Calculated properties

* amorphous SiO2 film surface with an areal OH density of 4.1/nm², reaction O-H* + Ru(PhEt)(Et-chd) → O-Ru(PhEt)(Et-chd·H)* (Ru(PhEt)(Et-chd) = (1-ethyl-1,4-cyclohexadiene)(ethylbenzene)ruthenium) at a full inhibitor layer of bis(dimethylamino)dimethylsilane (bound by SiMe2(NMe2)2 + H* → SiC4H12N* + C2H7N; 2.1 per nm²), less one molecule per cell,, 1.45 nm² cell: rev-vdW-DF2//r2SCAN+rVV10 (remark: not checked against measurements; a spectator ligand has slipped on or left its metal; one patch of a glass that a learned potential made; the reference layer relaxed to a lower form; the slab has a lower form) ETS relative to the separated reactants 0.94 eV, activation energy Ea referenced to the adsorbed state 1.91 eV, inhibitor-induced shift in transition-state energy (inhibited minus uninhibited surface, each at its best site) 1.58 eV
* bare Ru(0001), reaction Ti(NMe2)4 → Ti(NMe2)3* + NMe2* (Ti(NMe2)4 = tetrakis(dimethylamido)titanium) at a full inhibitor layer of acetylacetone (enol) (bound by Hacac → C5H7O2* + ½ H2; 2.5 per nm²), less one molecule per cell,, 1.57 nm² cell: r2SCAN+rVV10 (remark: not checked against measurements; from a constrained structure, not a true saddle; the inhibitors move aside, over an unknown barrier) ETS relative to the separated reactants 1.27 eV, activation energy Ea referenced to the adsorbed state 2.26 eV, inhibitor-induced shift in transition-state energy (inhibited minus uninhibited surface, each at its best site) 4.26 eV